First-principles data

We ran HSE06 on the vacancy-lithium pair (V_O–Li_Zn) in InGaZnO4 in P2/m, #10 (row-ordered Ga/Zn, charge state 0, S = 1/2, O site coordinated by 3 In and 1 Zn at an average of 2.12 Å, approximately Cs symmetry) (remark: this charge is never the stable one) and found that its net spin on all the Ga atoms is 0.02 electrons, its net spin on all the In atoms is 0.47 electrons, its net spin on all the Li atoms is 0.04 electrons, its net spin on all the O atoms is 0.45 electrons and its net spin on all the Zn atoms is 0.01 electrons.

When a C atom (in C2H6GaO; bonded to 3 H and C) of the adsorbed product of the step O-GaEt2* + H2O → O-GaEt(OH)* + C2H6 (earlier: GaEt3 binds at O-H and loses Et as C2H6) on α-cristobalite SiO2(101) surface with 4.9 single silanol groups per nm² (coverage = 0.61/nm2) is calculated with r²SCAN ΔSCF on r²SCAN+rVV10 geometries (remark: its lab check passed, but had no case like this; the product may have lower forms), the core-level C 1s binding energy (from the vacuum level of the adsorbate-free surface, calibrated to one measured line) is 290.24 eV.

We ran r2SCAN on Ti at the (10-12)[1-210] symmetric tilt grain boundary of hcp Ru (solute concentration at the boundary of 1 atom/0.69 nm²) (remark: only its sign was checked against measurements) and found that its Rice-Wang change in the work of separation per solute atom (negative if embrittling) (solute at its most stable site on either fracture surface) is -0.17 eV and its change in the work of separation per area (solute at its most stable site on either fracture surface) is -0.04 J/m².

We ran scalar-relativistic CCSD(T) on the Ar–Tc pair (neutral atoms, isolated) (lowest-lying state found, measured from the free-atom dissociation limit) (remark: not checked against measurements) and found that its interaction energy (0.7 Å apart) is 497.2 eV, its interaction energy (0.8 Å apart) is 308.2 eV, its interaction energy (0.9 Å apart) is 189.3 eV, its interaction energy (1 Å apart) is 120.0 eV, its interaction energy (1.1 Å apart) is 78.24 eV and its interaction energy (1.2 Å apart) is 52.52 eV.

We ran r²SCAN + Landauer transport on tin at a Σ3 (110) twist grain boundary in body-centered cubic molybdenum (solute in place of Mo, solute density per area 2.37 nm⁻²) (remark: this method missed its lab check on pure metals' clean boundaries; may not be converged) and found that its specific resistance added to the clean boundary's is 0.263 fΩ m², its specific resistance is 1.02 fΩ m², its mean electron reflection probability is 54.2 % and its Landauer conductance per area is 0.5297 ×10¹⁵ S/m².

We ran r2SCAN on the (201) twin boundary of monoclinic HfO2 (remark: not checked against measurements) and found that its grain boundary energy is 1.591 J/m² and its excess volume per area is 0.43 Å.

When the hydrogen-magnesium pair (H_i–Mg_Al) in alpha-Al2O3 in R-3c, #167 (defect charge 0, C1 point symmetry) is calculated with RPBE at r²SCAN's lattice, the bond length H-O (at the defect) is 1.008 Å and the distance H···O (to the nearest acceptor that the defect's H faces) is 1.699 Å.

When β-Si3N4(0001) carrying NH2 at 6.0 per nm² and NH at 6.0 per nm², with 6.0 NH2 per nm² converted to Br (1.50 nm² surface cell) is calculated with r²SCAN+rVV10, the mean Bader charge (added Br bonded to 1 Si) is -0.72 e and the mean Br-Si bond length (added Br bonded to 1 Si) is 2.242 Å.

When rhodium replacing molybdenum in 2H-MoS2 in P6_3/mmc, #194 (atoms exchanged with reservoirs of the pure elements) is calculated with rev-vdW-DF2 with HSE06 band edges (remark: not checked against measurements), the formation energy with Fermi level in mid gap is 3.98 eV and the most stable charge with Fermi level in mid gap is -1 e.